Computed values

* rhombohedral barium zirconium borate (R-3c): r²SCAN net magnetic moment 0.00 μB per atom
* triclinic CaZrTi2O7 (P-1): r²SCAN net magnetic moment 0.00 μB per atom
* orthorhombic CaNi4Zn (Cmmm): r²SCAN net magnetic moment 0.00 μB per atom
* triclinic Au(SeO3)Br (P-1): r2SCAN+rVV10 net magnetic moment 0.00 μB per atom